We ran r²SCAN+SOC on a Re-on-Si substitution in Si2Ta (space group P3_112) (1-in-18 replacement) (remark: doubtful: it includes the strain energy of another functional's geometry) and found that its substitution energy E_sub is 2.2 eV.